crystal	space group	functional	m$_e$* [mₑ]
alpha-NaOH	Cmcm	DFT-PBEsol	0.47